Calculated properties

Ba3O9SnTi2 in Cmmm, no. 65 was studied in GGA-PBEsol (remark: doubtful), where its electron band mass equals 1.46 mₑ.
Ag6AlAs in Pmm2, no. 25 was studied in MACE-MPA-0 (machine-learned potential), where its lowest zone-centre optic mode frequency (negative when imaginary) equals 53.69 cm^-1.